Calculated properties

Within HSE06, ClKMn15S15 [R3m] is found to have a net magnetization of 0.16 μB/atom.
TiSi39C40 [Cm] was studied in r2SCAN, where its bulk elastic modulus equals 225 GPa.
Within HSE06, O16Sn3V4 [C2/m] is found to have a computed direct gap Eg^dir of 2.35 eV and a bandgap calculated with spin–orbit coupling (SOC) of 2.16 eV.
Within r2SCAN, CaPd9Hg2 [I4/mmm] is found to have a density of 11.78 g/cm^3, a formation energy ΔEcp relative to the most competing phases of 30 meV atom⁻¹, a cohesion energy of 3.60 eV per atom and a density of states at the Fermi energy of 0.93 per eV per atom.